DFT results

Task: estimate the GGA-PBEsol result for a neutral vacancy on the zinc sublattice (V_Zn) (site 3 of 3) in Mg2Zn3S4Se in R3m, no. 160 (40-atom cell, from the pure elements).
Answer: defect formation enthalpy ΔHf 4.17 eV

Task: estimate the GGA-PBE result for a neutral zirconium interstitial (Zr_i) in C49 ZrSi2 (30-atom cell, Si-rich).
Answer: defect formation enthalpy ΔHf 6.17 eV

Task: estimate the PET-OMat-S (machine-learned potential) result for a neutral Zn vacancy in MgCd2ZnO4 in P3m1 (32-atom cell, from the pure elements).
Answer: defect formation enthalpy ΔHf 5.50 eV

Q: What does MACE-MPA-0 (machine-learned potential) give for a neutral Se vacancy in WMoS3Se in P3m1 (24-atom cell, from the pure elements) (remark: doubtful: it includes the strain energy of another functional's geometry)?
A: The defect formation enthalpy ΔHf is 1.97 eV.

Q: What does PBE+D3(BJ) give for a neutral gallium-on-indium antisite (Ga_In) (site 3 of 3) in InGaN2 in P3m1, no. 156 (36-atom cell, from the pure elements) (remark: doubtful: it includes the strain energy of another functional's geometry)?
A: The defect formation enthalpy ΔHf is -1.44 eV.

Q: What does GGA-PBEsol give for a neutral Ga interstitial in InGaAl2N4 in Pmm2 (32-atom cell, from the pure elements)?
A: The defect formation enthalpy ΔHf is 6.77 eV.

Q: What does LDA give for a neutral titanium interstitial (Ti_i) in ZrTiBr3Cl3 in P31m, no. 157 (24-atom cell, from the pure elements) (remark: doubtful: it includes the strain energy of another functional's geometry)?
A: The defect formation enthalpy ΔHf is 1.00 eV.

Q: What does MACE-MPA-0 (machine-learned potential) give for a neutral Sn vacancy in AuMnSn in F-43m (24-atom cell, from the pure elements)?
A: The defect formation enthalpy ΔHf is 1.75 eV.